First-principles data

We ran ωB97M-V//ωB97X-D3(BJ) on gaseous TiF4(CO) (name: carbonyltetrafluorotitanium) and found that its fluorine 2p content of the orbital vacated by vertical electron removal is 51 %, its carbon 2s content of the orbital vacated by vertical electron removal is 28 %, its carbon 2p content of the orbital vacated by vertical electron removal is 14 %, its oxygen 2p content of the orbital vacated by vertical electron removal is 4 % and its root-mean-square (RMS) radius of the orbital from which the electron is removed in vertical ionization is 1.8 angstrom.